Calculations on a Mn-for-Ni substitution (Mn_Ni) in cubic Ti4Ni2O (Fd-3m, no. 227) (1 in every 8 substituted) with PBEsol yield a substitutional energy of 0.44 eV.
With r2SCAN+D3(BJ)-ATM, we obtain for a Ge-for-Sn substitution (Ge_Sn) in monoclinic Hf5SnSb2 (C2/c, no. 15) (1 in every 4 substituted) a substitutional energy of -0.86 eV.
Calculations on a Na-for-Ca substitution (Na_Ca) in tetragonal CaRhAl5 (P4/mmm, no. 123) (1 in every 4 substituted) with HSE06 yield a substitutional energy of 1.50 eV.
With HSE06, we obtain for a Sc-for-Pt substitution (Sc_Pt) in trigonal Pt2Al3 (P-3m1, no. 164) (1 in every 18 substituted) (remark: doubtful: it includes the strain energy of another functional's geometry) a substitutional energy of 3.97 eV.
Calculations on Ga substituting for Sn (site 3 of 3) in ScFe6Sn6 (P6/mmm) (1 in 18) with r2SCAN yield a substitutional energy of -0.08 eV.
With r2SCAN, we obtain for a Mn-for-Cu substitution (Mn_Cu) in orthorhombic CuInHfSe4 (Imma, no. 74) (1 in every 4 substituted) a substitutional energy of -0.70 eV.
Calculations on a P-for-Te substitution (P_Te) (site 4 of 4) in monoclinic Cd5STe4 (Cm, no. 8) (1 in every 12 substituted) with PBEsol yield a substitutional energy of 1.41 eV.
With PET-OMat-S (machine-learned potential), we obtain for As substituting for Se (next to 1 Y) in Ba2YInSe5 (P21) (1 in 20) a substitutional energy of 2.44 eV.
Calculations on an Au-for-Ir substitution (Au_Ir) in tetragonal RuIr (I41/amd, no. 141) (1 in every 16 substituted) with BEEF-vdW (remark: doubtful) yield a substitutional energy of 1.36 eV.
Calculations on a Lu-for-Sn substitution (Lu_Sn) in α-PbO2-type stannic oxide (Pbcn, no. 60) (1 in every 8 substituted) with AM05 (remark: doubtful: it includes the strain energy of another functional's geometry) yield a substitutional energy of -2.34 eV.
With HSE06, we obtain for an O-for-C substitution (O_C) (next to 6 W) in trigonal Ti2W3C2N3 (P3m1, no. 156) (1 in every 8 substituted) (remark: doubtful: it includes the strain energy of another functional's geometry) a substitutional energy of 1.46 eV.
With MACE-MPA-0 (machine-learned potential), we obtain for a Fe-for-Si substitution (Fe_Si) in Cr3Si-type trimolybdenum silicide (1 in every 8 substituted) a substitutional energy of 1.51 eV.
With rVV10, we obtain for a P-for-Te substitution (P_Te) (site 3 of 3) in trigonal In4Ga2Te3Se3 (P3m1, no. 156) (1 in every 9 substituted) a substitutional energy of 0.93 eV.
With MS0, we obtain for an Ir-for-Rh substitution (Ir_Rh) in tetragonal RhAl3 (P42/mnm, no. 136) (1 in every 8 substituted) (remark: doubtful: it includes the strain energy of another functional's geometry) a substitutional energy of 0.23 eV.
With r2SCAN, we obtain for a Zr-for-W substitution (Zr_W) in tetragonal MgWRh2 (P4/mmm, no. 123) (1 in every 8 substituted) a substitutional energy of -1.34 eV.
With optB86b-vdW, we obtain for a Hf-for-Cu substitution (Hf_Cu) in anti-ReO3 copper(I) nitride (1 in every 24 substituted) (remark: doubtful: it includes the strain energy of another functional's geometry) a substitutional energy of -0.29 eV.
Calculations on a Fe-for-Hf substitution (Fe_Hf) (13-fold site) in tetragonal Hf3Te2 (I4/mmm, no. 139) (1 in every 15 substituted) with r2SCAN (remark: doubtful: it includes the strain energy of another functional's geometry) yield a substitutional energy of 1.80 eV.
With r2SCAN+D3(BJ), we obtain for a P-for-Se substitution (P_Se) (next to 2 Ta and 1 W) in triclinic TaWS3Se (P1, no. 1) (1 in every 4 substituted) a substitutional energy of 1.60 eV.
Calculations on Cd substituting for In in Ba2RuInO6 (Fm-3m) (1 in 4) with PBEsol (remark: not the ground state) yield a substitutional energy of 1.70 eV.
With PBEsol, we obtain for a Co-for-Fe substitution (Co_Fe) in tetragonal CaRuFeSi2 (I-4m2, no. 119) (1 in every 5 substituted) a substitutional energy of -0.48 eV.
With MACE-MPA-0 (machine-learned potential), we obtain for a Pt-for-Ir substitution (Pt_Ir) in cubic Ir2NiGa (Fm-3m, no. 225) (1 in every 16 substituted) a substitutional energy of -0.39 eV.
With PBEsol, we obtain for a Mn-for-Ni substitution (Mn_Ni) in tetragonal LaSc2Ni (P4/mmm, no. 123) (1 in every 8 substituted) a substitutional energy of 1.21 eV.
With PBEsol, we obtain for a N-for-O substitution (N_O) (site 5 of 5) in monoclinic lutetium pyrosilicate (P21/m, no. 11) (1 in every 28 substituted) a substitutional energy of 5.48 eV.
With N12, we obtain for a Lu-for-La substitution (Lu_La) in rhombohedral La3BiO6 (R-3, no. 148) (1 in every 12 substituted) (remark: doubtful: it includes the strain energy of another functional's geometry) a substitutional energy of 0.24 eV.